G0W0 with spin-orbit coupling gives Ti₂Tl₆O₇ in C2/m a calculated electronic band gap of 2.3 eV.